Simulation summary

crystal	method	remark	formation energy referenced to gas-phase CH4 and H2 [eV]
Ir(100) with adsorbed CHCHC	rev-vdW-DF2	this method missed its lab check	2.60